free-standing (110) film of 16 cation layers cut from zinc blende (F-43m) AlN, indices based on a 4.4 × 4.4 × 4.4 Å unit cell, bare surfaces
functional: r²SCAN+rVV10
remark: not checked against measurements
surface energy (mean of both faces): 2.75 J/m²
energy relative to the bulk wurtzite (P63mc) phase: 336.3 meV per cation
energy of the crystal that it was cut from relative to the bulk wurtzite (P63mc) phase: 47.6 meV per cation
magnitude of the difference between its faces' vacuum levels: 0.00 eV

isolated TiO₂(100) slab of 10 cation planes built from the α-PbO₂-like Pbcn phase, indices based on a 4.5 × 5.5 × 4.9 Å unit cell, bare surfaces
functional: PBEsol on r²SCAN+rVV10 geometries
remark: not checked against measurements
surface energy (mean of both faces): 1.30 J/m²
magnitude of the difference between its faces' vacuum levels: 0.00 eV

substrate-free ZrO₂ film 6 cation layers thick, cut parallel to the (100) plane of the antipolar Pbca crystal, indices based on a 10.1 × 5.3 × 5.1 Å unit cell, bare surfaces
functional: r²SCAN+rVV10
remark: not checked against measurements
surface energy (mean of both faces): 2.12 J/m²
energy relative to the bulk monoclinic (P21/c) phase: 610.7 meV per cation
energy of the crystal that it was cut from relative to the bulk monoclinic (P21/c) phase: 21.0 meV per cation
magnitude of the difference between its faces' vacuum levels: 0.00 eV

unsupported (112) nanosheet comprising 8 cationic layers of t-HfO₂ (P42/nmc), planes indexed using lattice constants 3.6, 3.6, 5.2 Å, surface oxygen replaced by NH, 3 on each face of the 36 Å² cell
functional: one-shot HSE06 on r²SCAN+rVV10 orbitals and geometries
remark: not checked against measurements
surface energy (mean of both faces, relative to the crystal and free NH3 and H2O at 0 K): 2.65 J/m²
energy relative to the bulk monoclinic (P21/c) phase and free NH3 and H2O at 0 K: 907.5 meV per cation
energy of the crystal that it was cut from relative to the bulk monoclinic (P21/c) phase: 155.5 meV per cation
energy change from the bare film (per O replaced by NH, taking up NH3 and giving off H2O, negative if favorable): 0.725 eV

a free-standing (100) film of 6 cation layers cut from antipolar orthorhombic (Pbca) Hf0.5Zr0.5O2, indexed on a 10.0 × 5.2 × 5.1 Å cell, Hf and Zr in alternate planes, with 1 H2O taken up on each face per 27 Å² cell
functional: LDA on r²SCAN+rVV10 geometries
remark: the same calculation in r2SCAN+rVV10 missed its lab check
surface energy (mean of both faces, relative to the crystal and free H2O at 0 K): 0.71 J/m²
energy change from the bare film (per H2O taken up, negative if favorable): -2.227 eV

Mo₃Si (trimolybdenum silicide) (space group Pm-3n), (210) surface plane, outer planes as cut: Mo/Mo4Si/Mo/Si at depths of 0.0/0.5/1.1/1.6 Å
functional: RPBE//rev-vdW-DF2
remark: not checked against measurements
surface energy (at mid-range chemical potentials): 2.70 J/m²

a free-standing (10-11) film of 4 cation layers cut from hexagonal (P-3m1) La2O3, indexed on a 3.9 × 3.9 × 6.1 Å cell, bare
functional: HSE06 on r²SCAN+rVV10 geometries
remark: not checked against measurements
surface energy (mean of both faces): 1.21 J/m²
energy relative to the bulk hexagonal (P-3m1) phase: 516.4 meV per cation
magnitude of the difference between its faces' vacuum levels: 0.01 eV

Al3Sc, (223) surface, L12 structure, unreconstructed, vicinal to (111), lowest-energy edge termination in PBEsol at midway chemical potentials, whose least coordinated atom is Sc with 7 neighbours, with 0.33 more Sc atoms per period than the crystal and its terraces would have
functional: PBEsol
remark: not checked against measurements
surface energy (chemical potentials midway between the pure elements' limits): 1.51 J/m²

unsupported (100) slab of rutile SnO₂ (space group P42/mnm) containing 6 cation layers, clean slab with optimized in-plane lattice vectors, areas as cleaved
functional: LDA on r²SCAN+rVV10 geometries
remark: not checked against measurements
surface energy (mean of both faces): 1.48 J/m²
energy relative to the bulk rutile (P42/mnm) phase: 467.2 meV per cation
magnitude of the difference between its faces' vacuum levels: 0.00 eV

Al₃Ta (tantalum trialuminide) (space group I4/mmm), (110) surface plane, outer planes as cut: Al2/AlTa/Al2/AlTa at depths of 0.0/1.4/2.7/4.1 Å, axes: 3.8 × 3.8 × 8.6 Å
functional: optB88-vdW//rev-vdW-DF2
remark: not checked against measurements
surface energy (at mid-range chemical potentials): 1.25 J/m²

unsupported (101) slab of rutile GeO₂ (space group P42/mnm) containing 6 cation layers, unpassivated
functional: r²SCAN+rVV10
remark: not checked against measurements
surface energy (mean of both faces): 2.06 J/m²
energy relative to the bulk rutile (P42/mnm) phase: 497.4 meV per cation
magnitude of the difference between its faces' vacuum levels: 0.01 eV

free-standing α-Al₂O₃(10-10) slab (corundum, R-3c) with 12 cation layers, indexed with a = 4.8 Å, b = 4.8 Å, c = 13.0 Å, coverage of 3 HCl per 62 Å² on each surface
functional: r²SCAN on r²SCAN+rVV10 geometries
remark: not checked against measurements
surface energy (mean of both faces, relative to the crystal and free HCl at 0 K): 0.85 J/m²
energy relative to the bulk α (corundum, R-3c) phase and free HCl at 0 K: 136.1 meV per cation
energy change from the bare film (per HCl taken up, negative if favorable): -1.986 eV

TaSi₂ (tantalum disilicide) (space group P6₄22), (10-10) surface plane, outer planes as cut: Ta2/Si/Si2/Ta at depths of 0.0/0.8/1.4/2.1 Å
functional: RPBE//rev-vdW-DF2
remark: not checked against measurements
surface energy (at mid-range chemical potentials): 2.95 J/m²

RhSi (rhodium silicide) (space group Pnma), (201) surface plane, outer planes as cut: Rh/Si/Si/Rh at depths of 0.0/0.3/0.7/1.1 Å, axes: 5.6 × 3.1 × 6.4 Å
functional: RPBE//rev-vdW-DF2
remark: not checked against measurements
surface energy: 1.99 J/m²

CoSi₂ (cobalt disilicide), (331) surface plane, structure: fluorite (C1), reconstruction: none, vicinal to: (111), terrace termination: full Si-Co-Si layer, edge termination: second lowest in PBEsol energy at mid-range μ, least coordinated atom: Si (CN 4), Si surplus over bulk and terraces: 1 per period
functional: PBEsol
remark: not checked against measurements
surface energy (chemical potentials midway between the pure elements' limits): 2.29 J/m²

Rh2Si (space group Pnma), (012) surface, outer planes as cut: Si/Rh/Rh/Rh2 at depths of 0.0/0.2/0.3/0.9 Å, axes: 5.5 × 3.9 × 7.4 Å
functional: RPBE//rev-vdW-DF2
remark: not checked against measurements
surface energy: 1.84 J/m²

MoSi₂ (molybdenum disilicide), (320) surface plane, C11b structure, unreconstructed, vicinal to (110)
functional: RPBE on rescaled PBEsol geometries
remark: not checked against measurements
surface energy: 2.15 J/m²

PtSi (platinum silicide) (space group Pnma), (001) surface plane, outer planes as cut: Si/Pt/Pt/Si at depths of 0.0/0.7/1.3/2.0 Å, axes: 5.7 × 3.6 × 6.0 Å
functional: rev-vdW-DF2
remark: not checked against measurements
surface energy: 1.66 J/m²

TiN (titanium mononitride) (space group Fm-3m), (113) surface plane, N-terminated (111) vicinal, no reconstruction, lowest-energy step termination at mid-range μ in PBEsol, lowest CN = 3 (N), N step excess of −0.33 atoms per period over bulk and terrace contributions
functional: r²SCAN+rVV10 on rescaled PBEsol geometries
remark: not checked against measurements
surface energy (chemical potentials midway between the pure elements' limits): 2.65 J/m²

C2/m β-Ga₂O₃ as a free-standing (-201) film of 6 cation layers, ε∥ = -2% (biaxial), both faces clean, (hkl) in the 12.2 × 3.0 × 5.8 Å setting
functional: LDA on r²SCAN+rVV10 geometries
remark: not checked against measurements
surface energy (mean of both faces, relative to the equally strained crystal): 1.21 J/m²
energy relative to the bulk β (C2/m) phase without strain: 277.0 meV per cation
energy of the equally strained crystal that it was cut from relative to the bulk β (C2/m) phase without strain: 5.3 meV per cation
magnitude of the difference between its faces' vacuum levels: 0.00 eV

8-cation-layer CeO₂(110) slab (fluorite, Fm-3m) in vacuum, 2 HF adsorbed on each surface per 42 Å² cell
functional: PBEsol on r²SCAN+rVV10 geometries
remark: not checked against measurements
surface energy (mean of both faces, relative to the crystal and free HF at 0 K): -0.02 J/m²
energy relative to the bulk cubic (fluorite, Fm-3m) phase and free HF at 0 K: -6.4 meV per cation
energy change from the bare film (per HF taken up, negative if favorable): -1.526 eV

unsupported (100) nanosheet of 8 cation layers taken from cubic rock-salt MgO (Fm-3m), 2×2 lateral supercell (A = 35 Å²), top and bottom surfaces each carrying 4 HF
functional: LDA on r²SCAN+rVV10 geometries
remark: not checked against measurements; it may have no barrier to the lower form; only metastable
surface energy (mean of both faces, relative to the crystal and free HF at 0 K): -1.71 J/m²
energy relative to the bulk rock salt (Fm-3m) phase and free HF at 0 K: -234.4 meV per cation
energy change from the bare film (per HF taken up, negative if favorable): -1.591 eV